Simulation summary

Q: What does PBEsol give for Ga3AsSb2 (Imm2)?
A: The average nearest-neighbor distance is 2.529 Å, the lattice constant a is 4.240 Å, the b is 12.67 Å, the unit-cell parameter c is 5.949 Å and the average of the 4 shortest interatomic distances from the Ga site is 2.588 Å.

Q: What does rVV10 give for WMoTe4 (P-6m2) (+0.8% uniaxial strain along [1-100])?
A: The energy difference ΔE with respect to the unstrained lattice is 0.542 meV/atom and the axial stress under uniaxial loading (tensile positive) is 0.831 GPa.

Q: What does r2SCAN give for zinc-blende Sn0.5Ge0.5?
A: The average volume per atom is 28.8 Å^3/atom.

Q: What does HSE06@PBE give for ordered Si0.5Ge0.5 (I-4m2)?
A: The theoretical minimum vertical band gap is 1.115 eV.

Task: estimate the PBEsol result for BiPd (P63/mmc).
Answer: crystallographic density Dx 11.84 g/cm3, average nearest-neighbor distance 2.827 Å, lattice constant a 4.256 Å, unit-cell parameter c 5.640 Å and average of the 6 shortest interatomic distances from the Bi site 2.833 Å
Experimentally, it has a density of 11.88 g/cm³ (sobolevskite, X-ray density) and a = 4.23, c = 5.69 Å (sobolevskite).

Q: What does MACE-MPA-0 (machine-learned potential) give for Ag2Te (Cmce)?
A: The E − E(P21/c) is 36.15 meV/atom.

Q: What does r2SCAN give for MoVNiO7 (P-1)?
A: The highest spin moment of any atom is 1.800 Bohr magnetons.

Q: What does PBEsol give for ordered W0.25Mo0.75S2 (Imm2) (remark: doubtful: it includes the strain energy of another functional's geometry)?
A: The formation energy from the elements is -0.97 eV/atom.

Q: What does rev-vdW-DF2 give for HgSeWO6 (P-421m)?
A: The electron band mass is 1.12 m_e.

Q: What does LDA give for CoCdSb2S2 (Pm) (-1% biaxial strain in the (001) plane)?
A: The electronic density of states near the Fermi level (within about 0.2 eV) is 0.257 states/eV per atom, the energy difference ΔE with respect to the unstrained lattice is 1.889 meV/atom and the avg. in-plane stress (+ = tension) is -1.432 GPa.

Task: estimate the BLYP result for VNb4C5 (R-3m) (under biaxial strain of +2% in the (11-20) plane).
Answer: theoretical band gap Eg 0.00 eV

Task: estimate the SevenNet-l3i5 (machine-learned potential) result for WTa (Cmmm).
Answer: bulk modulus B0 251 GPa

Q: What does PBEsol give for xenotime YPO4 (I41/amd)?
A: The wavenumber of the lowest-lying optical phonon at the Brillouin zone centre (negative if imaginary) is 111.4 cm-1.

Q: What does PW91 give for GeSb2Se2Te2 (R3m)?
A: The formation energy from the elements is -0.04 eV/atom.

Task: estimate the HSE03 result for ordered Sn0.75Ge0.25O2 (I-42m).
Answer: theoretical minimum vertical band gap 2.534 eV

Q: What does HSE06 give for ZrAg2PbTe4 (Cmm2)?
A: The theoretical minimum vertical band gap is 1.743 eV.

Q: What does r²SCAN+rVV10 give for AuNaC2N2 (R-3)?
A: The electron band mass is 0.22 m_e.

Q: What does PBE give for gamma-Si3N4 (Fd-3m) (+1% biaxial strain in the (001) plane)?
A: The theoretical minimum vertical band gap is 3.171 eV.
In the lab, unstrained Si3N4 (c (cubic), Fd-3m) shows a band gap of 4.8 eV.

Task: estimate the PBEsol result for SmCo2Al3 (P6/mmm) (+1.5% biaxial strain in the (0001) plane).
Answer: average volume per atom 16.0 Å^3/atom

Task: estimate the LDA result for ordered Mg0.5Zn0.25Hg0.25S0.25Te0.75 (Pmm2) (under biaxial strain of -1% in the (001) plane).
Answer: electron band mass 0.10 m_e

Task: estimate the PBEsol result for YSc2InN4 (I-4m2).
Answer: wavenumber of the lowest-lying optical phonon at the Brillouin zone centre (negative if imaginary) 136.9 cm-1

Q: What does GW (G0W0@PBE) give for rutile GeO2 (P42/mnm)?
A: The theoretical band gap Eg is 3.06 eV.
In experiments on it, the band gap is 4.68 eV (rutile).

Task: estimate the MS2 result for FeKTe2 (C2/c) (remark: doubtful: it includes the strain energy of another functional's geometry).
Answer: formation energy from the elements -0.47 eV/atom

Q: What does MACE-MPA-0 (machine-learned potential) give for PtPdSi (F-43m) (remark: without LO-TO splitting)?
A: The highest optical phonon frequency at Γ is 206 cm-1.